DFT results

Ta in Im-3m, cubic
functional: DFT (PBEsol)
N(E) within ~0.2 eV of EF: 1.303 states/eV per atom
average vF: 6.131 10⁵ m/s
direction-averaged Drude plasma frequency: 9.094 eV
ρ0λ averaged over transport directions: 4.126 10⁻¹⁶ Ω m²
lab value: plasma energy = 6.2 eV

Cs2CdPbBr6 in Fm-3m, +2% biaxial strain in the (001) plane, other dimensions held
functional: DFT (PBEsol)
theoretical E_gap: 1.6 eV